Computed values

ordered ZnIn2Se0.5S3.5 in Pm was studied in DFT (LDA) (remark: doubtful: it includes the strain energy of another functional's geometry), where its formation energy referenced to the R3m phases of ZnIn2S4 and ZnIn2Se4 equals -3.229 meV/atom.